DFT results

r2SCAN meta-GGA run on Mn2V3O8 (R-3m) finished: density = 4.50 g/cm³, energy above competing phases = 94 meV/atom, cohesive energy = 5.69 eV/atom
r2SCAN meta-GGA run on Mn3CrS4 (Pmn21) finished: density = 3.39 g/cm³, energy above competing phases = 99 meV/atom, cohesive energy = 4.09 eV/atom